| compound | system | functional | shortest bond from adsorbate Zn to surface Zn [Å] |
|---|---|---|---|
| atomic zinc adsorbed on rhodium (111) with zinc preadsorbed at 15.9 atoms/nm² | lateral cell area: 1.57 nm² | rev-vdW-DF2 | 2.63 |